Simulation summary

We ran r²SCAN on a silicon substitutional on arsenic in Sc3AsS2 (P-3m1) (1 in every 4 substituted) and found that its cell parameter a is 3.753 Å, its lattice parameter c is 9.178 Å, its ⟨d⟩ from the doped site to its 6 NNs is 2.641 Å and its relative change in volume per atom is 0.193 %.
When a neutral mercury vacancy (next to 4 Te) in Hg3Cd3SeTe5 (P1) (24-site supercell, all Δμ = 0 relative to the elemental phases) is calculated with LDA (remark: doubtful: it includes the strain energy of another functional's geometry), the defect formation enthalpy ΔH_f is 2.28 eV.
When the (11-20) surface of AlTa2C (R3m) (6.1 Å thick film) is calculated with GGA-PBEsol, the workfunction is 3.83 eV.
When the (010) surface of Be2ZnTe3 (Cc) (12.2 Å film) is calculated with LDA, the E_vac − E_CBM is 3.33 eV.
We ran TM on Ca6LaTe8 (I4/mmm) and found that its density of states within about 0.4 eV of the Fermi energy is 0.398 states/eV per atom.
We ran HLE17 on a neutral iridium vacancy in Ir2LaGeSi (I4mm) (25-atom simulation cell) and found that its density of states within about 0.4 eV of the Fermi energy is 0.854 states/eV per atom.
We ran PBEsol+DMFT on Mn2DyGe2 (I4/mmm) and found that its max. long-lived d moment (PM state) is 2.179 μ_B and its maximum short-time (τ = 0) d-shell moment is 2.766 μ_B.
We ran MACE-MPA-0 (machine-learned potential) on Al6Ag2NiCo3 (I4mm) and found that its bulk modulus B is 142 GPa.
We ran r²SCAN on ScInTe2 (R3m) and found that its density of states within about 0.4 eV of the Fermi energy is 0.220 states/eV per atom.
We ran WC on the (010) surface of Ag2Te3S (Cc) (18.1 Å film) and found that its workfunction is 4.24 eV.
When a two-dimensional crystal of Zr6S3Se8Cl (large pair separation) is calculated with HSE (remark: doubtful: it includes the strain energy of another functional's geometry), the binding energy E_b of the defect pair (negative for attraction) is 0.139 eV.
When SnMgO2 (Ama2) is calculated with optB86b-vdW (remark: doubtful: it includes the strain energy of another functional's geometry), the heat of formation is -1.97 eV atom⁻¹.
We ran GGA-PBEsol on a neutral aluminum vacancy (next to 4 P) in Al2In2P3As (Cm) (32-site supercell, all Δμ = 0 relative to the elemental phases) and found that its defect formation enthalpy ΔH_f is 4.64 eV.
We ran HSEsol on the (110) surface of Bi2MgBa2 (Cmc21) (9.6 Å thick film) and found that its theoretical minimum direct band gap is 0.977 eV.
When the (11-20) surface of NaGeP (P63mc) (5.4 Å thick film) is calculated with r2SCAN+rVV10, the γ_surf is 0.63 J m-2.
When neutral tantalum on the tungsten site in WTa2Si2 (P4/mbm) (30-atom simulation cell) is calculated with r2SCAN+SOC, the density of states within about 0.4 eV of the Fermi energy is 0.503 states/eV per atom.
We ran GGA-PBEsol on the (001) surface of MoTi3C3 (Cmcm) (8.6 Å thick film) and found that its γ_surf is 1.93 J m-2.
We ran SG4 on the (001) surface of ZnNi2Y (Pmma) (13.0 Å thick film) and found that its density of states within about 0.2 eV of the Fermi energy is 0.635 states/eV per atom.
When Ge3SSe5 (P31m) is calculated with rev-vdW-DF2, the average volume per atom is 22.4 Å³ per atom.
When NiY5Te4 (I4/m) is calculated with vdW-DF3-opt2, the density of states within about 0.4 eV of the Fermi energy is 0.683 states/eV per atom.
We ran r2SCAN+D3(BJ) on a two-dimensional crystal of Pt3VS4Se4 (Pm) (2-layer stack) and found that its total magnetic moment per atom is 0.08 Bohr magnetons per atom.
When a neutral selenium vacancy (site 1 of 6) in Hf5S2Se6Te2 (P3m1) (45-atom simulation cell) is calculated with HSE12, the density of states within about 0.4 eV of the Fermi energy is 0.224 states/eV per atom.
When Ca4S3OCl4 (C2) is calculated with rev-vdW-DF2 (remark: doubtful: the cell and its end members may not have kept one structure), the CaOCl–CaSCl mixing energy (C2/m endmembers as reference) is -2.513 meV/atom.
We ran r²SCAN on RhIn2 (Fm-3m) and found that its average volume per atom is 21.0 Å³ per atom.
When Hf substituting for Zr in ZrNbV4 (F-43m) (1 in 4) is calculated with vdW-DF-cx (remark: doubtful: it includes the strain energy of another functional's geometry), the ΔE_sub is -0.16 eV.
We ran GGA-PBEsol on the neutral oxygen self-interstitial in Ta2SrNaO6 (Cmmm) (30-atom simulation cell) and found that its density of states within about 0.4 eV of the Fermi energy is 0.094 states/eV per atom.
When As substituting for P (3-fold site) in VNiP (P-62m) (1 in 9) is calculated with AM05 (remark: doubtful: it includes the strain energy of another functional's geometry), the ΔE_sub is 1.23 eV.
We ran GGA-PBEsol on SrMg2ScAu4 (R-3m) and found that its density of states within about 0.4 eV of the Fermi energy is 0.541 states/eV per atom.
We ran GGA-PBEsol on neutral manganese on the platinum site in Cu2PtMn (P4/mmm) (32-atom simulation cell) and found that its density of states within about 0.4 eV of the Fermi energy is 0.459 states/eV per atom, its spin polarization P close to the Fermi level is -34.79 %, its M_tot per cell is 38.68 μ_B and its maximum local spin moment is 3.721 μ_B.
When GaCa5Ge2 (I4/mcm) is calculated with r2SCAN+SOC, the density of states within about 0.4 eV of the Fermi energy is 0.600 states/eV per atom.
We ran OFR2 on AlYMg (P-62m) and found that its density of states within about 0.2 eV of the Fermi energy is 0.248 states/eV per atom.
We ran GGA-PBEsol on a neutral Si vacancy (site 3 of 4) in Si2CGe (Pmc21) (32-atom cell) and found that its density of states within about 0.4 eV of the Fermi energy is 0.148 states/eV per atom.